| Compound | Symmetry | Functional | Absorptive part of the interband relative permittivity at 3 eV | Absorptive part of the interband relative permittivity at 5 eV |
|---|---|---|---|---|
| BNi2 | P-1, No. 2 | r2SCAN meta-GGA | 13 | 7.0 |